Relaxed structures from a DFT study of gaseous SeH(NEt2); name: (diethylamido)hydridoselenium

They can include metastable forms and fragments. An ion may have rearranged or come apart. Learned potentials proposed many of the starting structures.

The neutral form of SeH(NEt2) (4 C, 11 H, 1 N and 1 Se atoms, singlet), relaxed in ωB97X-D3(BJ):
17
pbc="F F F"
Se -1.794 0.324 0.86
H -1.684 1.782 0.603
C 1.097 -0.155 2.262
C 0.978 0.349 0.832
N -0.189 -0.184 0.121
C -0.111 0.049 -1.325
C -1.119 -0.764 -2.123
H 2.037 0.203 2.71
H 0.265 0.2 2.887
H 1.096 -1.255 2.282
H 0.982 1.46 0.811
H 1.863 0.022 0.261
H -0.214 1.13 -1.559
H 0.908 -0.242 -1.63
H -1.015 -1.836 -1.893
H -0.949 -0.62 -3.202
H -2.152 -0.464 -1.897

The cation of SeH(NEt2) (4 C, 11 H, 1 N and 1 Se atoms, charge +1, doublet), relaxed in ωB97X-D3(BJ):
17
pbc="F F F"
Se -1.665 0.667 1.129
H -2.499 1.07 -0.014
C 0.957 -0.193 2.265
C 1.052 0.037 0.769
N -0.206 0.452 0.133
C -0.243 0.55 -1.334
C -0.74 -0.744 -1.974
H 1.945 -0.492 2.639
H 0.67 0.723 2.805
H 0.254 -1.004 2.513
H 1.788 0.825 0.532
H 1.377 -0.877 0.243
H -0.879 1.406 -1.606
H 0.783 0.784 -1.653
H -0.104 -1.598 -1.699
H -0.712 -0.637 -3.069
H -1.777 -0.967 -1.679

The anion of SeH(NEt2) (4 C, 11 H, 1 N and 1 Se atoms, charge -1, doublet), relaxed in ωB97X-D3(BJ):
17
pbc="F F F"
Se -3.542 0.002 -0.232
H -3.271 0.54 1.111
C 0.746 -2.415 0.636
C 0.098 -1.036 0.615
N 0.781 -0.13 -0.268
C 0.156 1.165 -0.283
C 0.865 2.133 -1.221
H 0.742 -2.854 -0.375
H 0.197 -3.097 1.306
H 1.794 -2.359 0.975
H -0.971 -1.095 0.307
H 0.064 -0.607 1.641
H -0.916 1.039 -0.562
H 0.122 1.577 0.749
H 1.916 2.283 -0.921
H 0.36 3.113 -1.229
H 0.861 1.739 -2.25
